Computed values

With r2SCAN+rVV10, we obtain for the ligand transfer O* + PCl3 → O-PCl2* + Cl*, which hands Cl to a top Al atom (originally bonded to 3 O) on amorphous Al2O3 at zero adsorbate coverage (1.11 nm^2 surface supercell) (remark: one patch of a glass that a learned potential made) a new Cl–Al bond length in the product of 2.13 Å and a new P–O bond length in the product of 1.65 Å.